Computed values

Crystal	Case	Theory	Remark	Shortest bond from adsorbate F to surface Zr [Å]	Shortest bond from adsorbate Cl to surface O [Å]	Largest change in Cl-F bond length on adsorption [Å]
ClF3 adsorbed on bare monoclinic ZrO2(-111)	coverage 0.75 per nm², intact	r2SCAN+rVV10	at best metastable, as a reacted form is lower in r2SCAN+rVV10	2.25	1.90	0.191